DFT results

r2SCAN with semicore states run on amorphous InGaZnO4 of low density (4.75 g/cm³), O atom (bonded to 1 In, 1 Ga and 2 Zn at 1.92 to 2.14 Å), defect-free, quenched sample 7 (remark: such values missed their lab check; a learned potential made the glass) finished: NQCC C_Q for ¹⁷O = -2.19 MHz